Simulation summary

Crystal	Symmetry	Method	Result
Sr2CuAu2	No. 12	DFT (r2SCAN)	mean atoms-in-molecules (AIM) basin volume for Sr 20.4 Å^3; mean atoms-in-molecules (AIM) basin volume for Cu 20.9 Å^3; mean atoms-in-molecules (AIM) basin volume for Au 34.5 Å^3
NaTlBe2F6	No. 15	DFT (r2SCAN)	mean atoms-in-molecules (AIM) basin volume for Na 8.2 Å^3; mean atoms-in-molecules (AIM) basin volume for Tl 26.8 Å^3; mean atoms-in-molecules (AIM) basin volume for Be 1.3 Å^3; mean atoms-in-molecules (AIM) basin volume for F 15.4 Å^3
Ca2NCl	No. 166	DFT (r2SCAN)	mean atoms-in-molecules (AIM) basin volume for Ca 13.1 Å^3; mean atoms-in-molecules (AIM) basin volume for N 21.0 Å^3; mean atoms-in-molecules (AIM) basin volume for Cl 28.6 Å^3
Ag2HfF6	P-62m	DFT (r2SCAN)	mean atoms-in-molecules (AIM) basin volume for Ag 17.4 Å^3; mean atoms-in-molecules (AIM) basin volume for Hf 9.3 Å^3; mean atoms-in-molecules (AIM) basin volume for F 11.2 Å^3
monoclinic Ce3Al	-	DFT (r2SCAN)	mean atoms-in-molecules (AIM) basin volume for Ce 26.3 Å^3; mean atoms-in-molecules (AIM) basin volume for Al 26.5 Å^3
La2NiGa	No. 11	DFT (r2SCAN)	mean atoms-in-molecules (AIM) basin volume for La 26.4 Å^3; mean atoms-in-molecules (AIM) basin volume for Ni 22.8 Å^3; mean atoms-in-molecules (AIM) basin volume for Ga 26.6 Å^3
SrUO3	No. 62	r2SCAN+U	mean atoms-in-molecules (AIM) basin volume for Sr 17.2 Å^3; mean atoms-in-molecules (AIM) basin volume for U 17.1 Å^3; mean atoms-in-molecules (AIM) basin volume for O 15.5 Å^3
Li2UZrO6	R3	DFT (r2SCAN)	mean atoms-in-molecules (AIM) basin volume for Li 3.2 Å^3; mean atoms-in-molecules (AIM) basin volume for U 14.1 Å^3; mean atoms-in-molecules (AIM) basin volume for Zr 10.2 Å^3; mean atoms-in-molecules (AIM) basin volume for O 14.6 Å^3
Ta2Ni3Pt4	No. 12	DFT (r2SCAN)	mean atoms-in-molecules (AIM) basin volume for Ta 12.0 Å^3; mean atoms-in-molecules (AIM) basin volume for Ni 11.1 Å^3; mean atoms-in-molecules (AIM) basin volume for Pt 17.3 Å^3
Hf3Mo2Au	No. 123	DFT (r2SCAN)	mean atoms-in-molecules (AIM) basin volume for Hf 14.7 Å^3; mean atoms-in-molecules (AIM) basin volume for Mo 21.5 Å^3; mean atoms-in-molecules (AIM) basin volume for Au 24.2 Å^3
Sr3Pt8Ag	No. 160	DFT (r2SCAN)	mean atoms-in-molecules (AIM) basin volume for Sr 16.2 Å^3; mean atoms-in-molecules (AIM) basin volume for Pt 20.4 Å^3; mean atoms-in-molecules (AIM) basin volume for Ag 18.6 Å^3
Mg2Ir3Ga2	No. 166	DFT (r2SCAN)	mean atoms-in-molecules (AIM) basin volume for Mg 5.9 Å^3; mean atoms-in-molecules (AIM) basin volume for Ir 24.2 Å^3; mean atoms-in-molecules (AIM) basin volume for Ga 13.1 Å^3
VAlAsO	P4/nmm	DFT (r2SCAN)	mean atoms-in-molecules (AIM) basin volume for V 11.5 Å^3; mean atoms-in-molecules (AIM) basin volume for Al 5.6 Å^3; mean atoms-in-molecules (AIM) basin volume for As 24.8 Å^3; mean atoms-in-molecules (AIM) basin volume for O 12.4 Å^3
MgCuAs	No. 62	DFT (r2SCAN)	mean atoms-in-molecules (AIM) basin volume for Mg 6.1 Å^3; mean atoms-in-molecules (AIM) basin volume for Cu 14.1 Å^3; mean atoms-in-molecules (AIM) basin volume for As 28.7 Å^3
Li2AgUSe4	No. 10	DFT (r2SCAN)	mean atoms-in-molecules (AIM) basin volume for Li 4.0 Å^3; mean atoms-in-molecules (AIM) basin volume for Ag 18.9 Å^3; mean atoms-in-molecules (AIM) basin volume for U 19.9 Å^3; mean atoms-in-molecules (AIM) basin volume for Se 32.5 Å^3
Zn4B6O12Te	No. 217	DFT (r2SCAN)	mean atoms-in-molecules (AIM) basin volume for Zn 10.7 Å^3; mean atoms-in-molecules (AIM) basin volume for B 1.2 Å^3; mean atoms-in-molecules (AIM) basin volume for O 12.3 Å^3; mean atoms-in-molecules (AIM) basin volume for Te 35.7 Å^3
CuPuSnS3	No. 11	DFT (r2SCAN)	mean atoms-in-molecules (AIM) basin volume for Cu 13.2 Å^3; mean atoms-in-molecules (AIM) basin volume for Pu 20.1 Å^3; mean atoms-in-molecules (AIM) basin volume for Sn 24.8 Å^3; mean atoms-in-molecules (AIM) basin volume for S 26.7 Å^3
Y2Pd2Zn3	No. 12	DFT (r2SCAN)	mean atoms-in-molecules (AIM) basin volume for Y 16.0 Å^3; mean atoms-in-molecules (AIM) basin volume for Pd 23.3 Å^3; mean atoms-in-molecules (AIM) basin volume for Zn 17.5 Å^3
YAu8	No. 139	DFT (r2SCAN)	mean atoms-in-molecules (AIM) basin volume for Y 13.1 Å^3; mean atoms-in-molecules (AIM) basin volume for Au 19.2 Å^3
Sr2Au6SnSi	No. 59	DFT (r2SCAN)	mean atoms-in-molecules (AIM) basin volume for Sr 20.1 Å^3; mean atoms-in-molecules (AIM) basin volume for Au 27.3 Å^3; mean atoms-in-molecules (AIM) basin volume for Sn 20.8 Å^3; mean atoms-in-molecules (AIM) basin volume for Si 11.6 Å^3
Rb2Li2ThS4	No. 12	r2SCAN+rVV10	mean atoms-in-molecules (AIM) basin volume for Rb 28.2 Å^3; mean atoms-in-molecules (AIM) basin volume for Li 3.5 Å^3; mean atoms-in-molecules (AIM) basin volume for Th 20.8 Å^3; mean atoms-in-molecules (AIM) basin volume for S 35.5 Å^3
Cu2Au2Ga	No. 36	DFT (r2SCAN)	mean atoms-in-molecules (AIM) basin volume for Cu 11.6 Å^3; mean atoms-in-molecules (AIM) basin volume for Au 19.2 Å^3; mean atoms-in-molecules (AIM) basin volume for Ga 12.8 Å^3
La5CoRh	No. 11	DFT (r2SCAN)	mean atoms-in-molecules (AIM) basin volume for La 33.0 Å^3; mean atoms-in-molecules (AIM) basin volume for Co 25.5 Å^3; mean atoms-in-molecules (AIM) basin volume for Rh 32.0 Å^3
Pt9CuGa2	No. 123	DFT (r2SCAN)	mean atoms-in-molecules (AIM) basin volume for Pt 16.3 Å^3; mean atoms-in-molecules (AIM) basin volume for Cu 10.0 Å^3; mean atoms-in-molecules (AIM) basin volume for Ga 10.1 Å^3